{"compound": "RbN4Br", "space_group": "P4/mmm", "method": "hybrid DFT (HSE06)", "calculated band-gap energy [eV]": 3.86}
{"compound": "(NO)(BrF6)", "space_group": "R3", "method": "BSE on r2SCAN", "linear dichroism in N K-edge XAS [Mb]": 25.937, "BSE core-exciton binding energy of the first N K-edge peak [eV]": 7.7}
{"compound": "Li2Mg2Hg5Cd", "space_group": "P4/mmm", "method": "DFT (r2SCAN)", "integrated solar absorptance A_sol of an optically flat surface [%]": 14, "localised surface plasmon Q factor (−ε1/ε2) for 300 nm light": 1.80, "R(300 nm) [%]": 71, "T_vis (daylight, 10 nm thick film) [%]": 24, "polarised reflectance contrast ΔR at 300 nm [points]": 3, "ωp,mid/ωp,max (principal values)": 1}
{"compound": "MgZnSi2O6", "space_group": "P21/c", "method": "DFT (r2SCAN)", "magnetization M [μB per atom]": 0.00}
{"compound": "ZrNiPt2", "space_group": "I4/mmm", "method": "phonons alone in r2SCAN, at 300 K", "electron MFP at 300 K from r²SCAN [nm]": 11.1}
{"compound": "TlTe4", "space_group": "I4/mmm", "method": "r2SCAN+rVV10", "cell volume per atom [Å³/atom]": 35.5}
{"compound": "La4Y2O6Te3", "space_group": "I4/mmm", "method": "DFT (r2SCAN)", "ΔEf [eV per atom]": -3.27}
{"compound": "CsPbClF2", "space_group": "Amm2", "method": "DFT-PBEsol", "ρ [g/cm3]": 5.23}
{"compound": "NbPdSi", "space_group": "Pnma", "method": "DFT-PBE", "ρ [g/cm3]": 8.23, "energy relative to competing phases [meV per atom]": -22, "cohesive energy Ec [eV per atom]": 5.78, "electronic DOS g(EF) [per eV per atom]": 0.59}
{"compound": "RbCuSc2Se4", "space_group": "Cmcm", "method": "r2SCAN+rVV10", "ΔEf [eV per atom]": -1.57}
{"compound": "CsPO3", "space_group": "P21/c", "method": "r2SCAN+rVV10", "cell volume per atom [Å³/atom]": 18.1}
{"compound": "NaCa3I7", "space_group": "P-1", "system": "temperature: 300", "method": "Boltzmann equation in PET-MAD, on a structure that the potential relaxed and DFT didn't", "average κL at 300 K (MLIP, BTE) [W/m-K]": 0.50, "lattice thermal conductivity along the most conductive direction at 300 K from the Boltzmann transport equation with a machine-learned potential [W/m-K]": 0.65, "LTC in the most thermally resistive direction at 300 K from the phonon Boltzmann equation with MLIP force constants [W/m-K]": 0.24, "max/min LTC anisotropy at 300 K (MLIP-BTE)": 2.78, "mean phonon thermal conductivity κph at 300 K for isotopically pure material (Boltzmann transport, machine-learned force field) [W/m-K]": 0.50, "mean ratio of phonon linewidth to phonon frequency at 300 K from the Boltzmann equation with MLIP force constants [%]": 4.2}